First-principles data

Within HSE06 on r²SCAN geometries, an In atom (bonded to 4 O; 3.52 Å from the defect) at an O vacancy (charge 0; the missing O was bonded to 2 In, 1 Ga and 1 Zn; nearest metals Zn at 1.8 Å, In at 1.9 Å, In at 2.7 Å, Ga at 3.3 Å and Ga at 3.5 Å) in amorphous InGaZnO4 (cooled at 270 K/ps) (remark: such values missed their lab check, which had only other elements; a learned potential made the glass; includes a lasting rearrangement of the glass) is found to have a ¹¹⁵In quadrupole coupling C_Q (eQV_zz/h) of -144 MHz.